## SiO2(101) (α-cristobalite, single SiOH: 4.9 nm⁻²), surface O atom (bonded to H and Si, and to Ir of the adsorbate; level with the adsorbate-free surface's top heavy atom) beside the adsorbed product of the step O-H* + Ir(EtCp)(cod) → O-Ir(cod)* + EtCpH (cod = 1,5-cyclooctadiene), at a coverage of 0.61/nm²
PBEsol ΔSCF on r2SCAN+rVV10 geometries results
remark: its lab check passed, but had no case like this; the product may have lower forms
core-level O 1s binding energy (from the vacuum level of the adsorbate-free surface, calibrated to one measured line): 539.39 eV
core-level O 1s binding-energy shift (relative to the substrate's own line): 1.45 eV